gaseous TiF3Cl, name: chlorotrifluorotitanium; B2GP-PLYP-D3(BJ)//ωB97X-D3(BJ) (remark: not checked against measurements); adiabatic ionization energy 12.04 eV; vertical electron affinity 1.15 eV; adiabatic electron affinity EA_ad 2.03 eV; anion VDE 2.78 eV